First-principles data

crystal & system & method & remark & solute segregation energy, referenced to a substitutional site in bulk Al (negative values favour segregation) [eV] \\
\hline
Pb segregated at the Σ9 (221)[1-10] symmetric tilt grain boundary in fcc Al & substitutional at an Al site 3.9 Å from the GB plane, one solute per 0.96 nm² & DFT-r2SCAN & this method missed its lab check & -0.22 \\